First-principles data

In the lab, CuInTe2 (I-42d) shows a formation enthalpy of -107.1 kJ/mol. At the GGA-PBEsol level, copper indium telluride [R3m] shows a formation energy of -0.18 eV/atom.